Simulation summary

F-43m phase of AlP with Be-for-Al substitution at 6.25% of the Al positions (doping level 1.5×10²¹ cm⁻³), periodic array of neutral dopants, at the undoped r2SCAN lattice, no spin-orbit coupling; LAK on r2SCAN geometries (remark: the same calculation in HSE06 missed its lab check); calculated band-gap change ΔEg for jellium hole doping of the pure host to the same carrier concentration: 0.050 eV; hole effective mass from the plasma frequency (undoped host in jellium, same p): 0.698 m_0; unscreened plasma energy of the pristine host with as many holes and a uniform compensating background charge: 1.73 eV
hexagonal lanthanum oxide, nearest-neighbor Y_La–Y_La pair, charge +1, spin 1/2, about Cs symmetry, nucleus: O with 2 Y at 2.28 Å, 1 O at 2.36 Å and 2 La at 2.50 to 2.74 Å, 2.36 Å from the atom with the most spin; r2SCAN on HSE06 geometries (remark: in a test radical the isotropic part was over 25% off the all-electron value); ¹⁷O isotropic hyperfine coupling constant: -70.1 MHz; A_dip(¹⁷O) (A∥ = A_iso + 2A_dip): -59.5 MHz